{"compound": "Hf(NEtMe)4 adsorbed on bare Pt(111)", "system": "adsorbed as the whole molecule, 0.60 per square nanometre", "method": "r²SCAN+rVV10", "d_min(Hf_ads-Pt_surf) [Å]": 2.81, "d_min(N_ads-Pt_surf) [Å]": 2.10, "largest Δr(Hf–N) upon adsorption [Å]": 0.325, "largest Δr(C–N) upon adsorption [Å]": 0.033, "largest Δr(C–H) upon adsorption [Å]": -0.012}